First-principles data

According to r²SCAN+rVV10, KCuSb2TeSe3 (space group Cmcm) has a modulus of rigidity of 14.5 GPa and a Young's modulus E of 39 GPa.
According to DFT-PBE, CrCoB2 (space group Pmmn) has a modulus of rigidity of 187 GPa and a Young's modulus E of 464 GPa.
At the DFT (r2SCAN) level, AlTiTaO$_6$ (space group P2) shows a modulus of rigidity of 124 GPa and a Young's modulus E of 317 GPa.
At the DFT (r2SCAN) level, ZnCo$_2$Ti$_3$N$_3$ (space group P4/mmm) shows a modulus of rigidity of 154 GPa and a Young's modulus E of 377 GPa.
According to DFT-PBE, V$_5$SnC$_3$ (space group Pmn2$_1$) has a modulus of rigidity of 107 GPa and a Young's modulus E of 271 GPa.
At the DFT (r2SCAN) level, Mg2In3 (space group P4/m) shows a modulus of rigidity of 12 GPa and a Young's modulus E of 34 GPa.
At the DFT (r2SCAN) level, KRhPtSb$_2$ (space group P4/nmm) shows a modulus of rigidity of 8 GPa and a Young's modulus E of 21 GPa.
According to DFT (r2SCAN), NiCuZn$_3$Sb$_3$ (space group P3m1) has a modulus of rigidity of 27 GPa and a Young's modulus E of 73 GPa.
At the DFT (r2SCAN) level, VWPt2 (space group I-4m2) (nonmagnetic calculation) shows a modulus of rigidity of 114 GPa and a Young's modulus E of 300 GPa.
At the DFT (r2SCAN) level, Cr$_2$Ir$_3$ (space group P$\bar{3}$m1) (NM calculation) shows a modulus of rigidity of 180 GPa and a Young's modulus E of 459 GPa.
According to DFT (r2SCAN), LaCdIn (space group P63/mmc) has a modulus of rigidity of 35 GPa and a Young's modulus E of 87 GPa.
According to DFT-PBE, V3Fe3BeB2 (space group P-62m) has a modulus of rigidity of 159 GPa and a Young's modulus E of 393 GPa.
In the lab, SrMoO4 (I41/a) shows a shear modulus of 36.37 GPa (298 K, Hill average from single-crystal elastic constants, ultrasonic pulse) and a Young's modulus of 87 GPa. According to DFT (r2SCAN), scheelite-type SrMoO4 (space group I41/a) has a modulus of rigidity of 35.7 GPa and a Young's modulus E of 92 GPa.
According to DFT (r2SCAN), Li$_2$TiN$_2$ (space group P$\bar{3}$m1) has a modulus of rigidity of 126.9 GPa and a Young's modulus E of 290 GPa.
At the r²SCAN+rVV10 level, Tl2ZnSiTe4 (space group I-42m) shows a modulus of rigidity of 16 GPa and a Young's modulus E of 40 GPa.
At the DFT (r2SCAN) level, Ba2ZnWO6 (space group Fm-3m) shows a modulus of rigidity of 61.9 GPa and a Young's modulus E of 162 GPa.
At the DFT (r2SCAN) level, Re$_2$RuB$_2$ (space group P6$_3$/mmc) (NM calculation) shows a modulus of rigidity of 196 GPa and a Young's modulus E of 498 GPa.
According to DFT-PBE, ScAu2Al (space group Fm-3m) has a modulus of rigidity of 21 GPa and a Young's modulus E of 60 GPa.
According to DFT (r2SCAN), U$_2$Os$_2$C (space group Pmmm) has a modulus of rigidity of 35 GPa and a Young's modulus E of 98 GPa.
At the DFT (r2SCAN) level, Rh$_3$Tl$_4$In$_2$ (space group I4/mcm) shows a modulus of rigidity of 33 GPa and a Young's modulus E of 87 GPa.
At the r²SCAN+U level, ScCrF$_6$ (space group R$\bar{3}$) shows a modulus of rigidity of 33.1 GPa and a Young's modulus E of 64 GPa.
Experimentally, Ti2Mo2AlC3 (P63/mmc) has a Young's modulus of 374.15 GPa (polycrystal, hot-pressed, 99% dense). At the DFT-PBE level, Ti2Mo2AlC3 (space group P63/mmc) shows a modulus of rigidity of 150 GPa and a Young's modulus E of 369 GPa.
According to DFT (r2SCAN), delafossite copper aluminum dioxide (space group R$\bar{3}$m) has a modulus of rigidity of 89 GPa and a Young's modulus E of 230 GPa.
According to DFT (r2SCAN), NaLiBe$_2$As$_2$ (space group P6$_3$/mmc) has a modulus of rigidity of 33 GPa and a Young's modulus E of 81 GPa.